formula  symmetry  case  method  remark  Np↑ − Np↓ in the atom's PAW sphere [electrons]
hexagonal lanthanum(III) oxide  -  cobalt substituting for lanthanum (Co_{La}), charge +3, spin 5/2, about Cs symmetry, nucleus: O with 1 Co at 1.79 Å and 3 La at 2.65 to 3.21 Å, 1.79 Å from the atom with the most spin  HSE06  a lower, rearranged state exists  0.390
wurtzite aluminium nitride  -  gallium substituting for aluminum complexed with zinc substituting for aluminum (Ga_{Al}–Zn_{Al}), charge 0, spin 1/2, about Cs symmetry, nucleus: N with 4 Al at 1.89 to 1.90 Å, 2.92 Å from the atom with the most spin, mean of 2 alike  HSE06  -  0.033
beta-Ga2O3  C2/m  Hf on Ga's site next to interstitial O, charge 0, spin 1/2, on the Ga site with 6 O at a mean 2.00 Å, about C1 symmetry, nucleus: O with 3 Ga at 1.84 to 1.94 Å, 2.2 Å from the atom with the most spin  HSE06  this charge is never the stable one  0.111
o-hafnium dioxide  #29  magnesium substituting for hafnium complexed with titanium substituting for hafnium (Mg_{Hf}–Ti_{Hf}), charge -1, spin 1/2, about C1 symmetry, nucleus: O with 1 Mg at 2.08 Å and 2 Hf at 2.24 to 2.25 Å, with the most spin  HSE06  this charge is never the stable one; the electron may be partly the host's own  0.678
α-aluminium oxide  -  fluorine substituting for oxygen complexed with fluorine substituting for oxygen (F_{O}–F_{O}), charge +1, spin 1/2, about C2 symmetry, nucleus: O with 4 Al at 1.80 to 1.99 Å, 1.8 Å from the atom with the most spin, mean of 2 alike, the lower in isotropic coupling's size of 2 such  HSE06  this charge is never the stable one  0.003
baddeleyite (zirconium oxide)  -  nitrogen substituting for oxygen complexed with nitrogen substituting for oxygen (N_{O}–N_{O}), charge +2, spin 1, on the O site with 3 Zr at a mean 2.09 Å and the O site with 3 Zr at a mean 2.09 Å, about C1 symmetry, nucleus: O with 3 Zr at 2.07 to 2.12 Å, 2.67 Å from the atom with the most spin  HSE06  the ground state is unsure  0.017
α-quartz germanium oxide  #152  aluminum substituting for germanium complexed with nitrogen substituting for oxygen (Al_{Ge}–N_{O}), charge +1, spin 1/2, about C1 symmetry, nucleus: O with 2 Ge at 1.72 to 1.75 Å, 3.0 Å from the atom with the most spin  HSE06  -  0.011